Crystal, Symmetry, System, Theory, Remark, Result
tetragonal calcium tungsten oxide, -, "Zr_Ca, x_Zr = 25%", PBEsol, "doubtful: the moment doesn't fit the electron count, so bands are partly filled on this k-mesh", calculated widest gap near the Fermi level 2.979 eV; calculated gap between filled and empty levels 0.000 eV
cubic magnesium bismuth nitride Mg6Bi2N, "Fm-3m, #225", -, LAK, -, volume 21 Å³/atom
tetragonal lanthanum uranium arsenide LaUAs2, "P4/mmm, #123", "(110) slab, d_slab = 5.9 Å", PBEsol+SOC, -, net moment 0.6 μB/atom
MgBi2Te4, -, "Zr substituting for Bi in a sheet, 1 in 8", r2SCAN, doubtful, net spin moment of the cell 1 μB
orthorhombic Nb3CAs, "Cmcm, #63", -, r2SCAN, -, density of states within about 0.4 eV of the Fermi level 0.529 states/eV per atom
tetragonal barium rhodium palladium antimonide BaRhPdSb2, "P4/nmm, #129", -, PBEsol, -, energy of formation -0.8 eV/atom
V6WSi, Pm-3, "Hf substituting for V, 1 in 24", r2SCAN+SOC, -, density of states within about 0.4 eV of the Fermi level 0.912 states/eV per atom
Heusler FeCo2Ga, -, "In_Fe, on 1 of 8 sublattice sites", r2SCAN+rVV10, -, density of states within about 0.4 eV of the Fermi level 0.528 states/eV per atom; spin polarisation near the Fermi level -25.61 %; net spin moment of the cell 37.03 μB; largest spin moment on one atom 2.981 μB
tetragonal palladium germanide Pd2Ge, "I4/mmm, #139", "neutral V_Ge, 24-atom supercell", HSEsol, -, density of states within about 0.4 eV of the Fermi level 0.260 states/eV per atom
Ti3Zn2N, P4132, "neutral H interstitial, 24-atom cell", TPSS, -, density of states within about 0.4 eV of the Fermi level 0.850 states/eV per atom
tetragonal tantalum niobium germanide TaNb2Ge2, "P4/mbm, #127", "(100) slab, d_slab = 10.2 Å", WC, doubtful: it includes the strain energy of another functional's geometry, surface energy 2.3 J/m2
triclinic cesium potassium indium oxide CsKIn2O2, "P1, #1", -, RS-DDH, -, calculated band gap 1.6 eV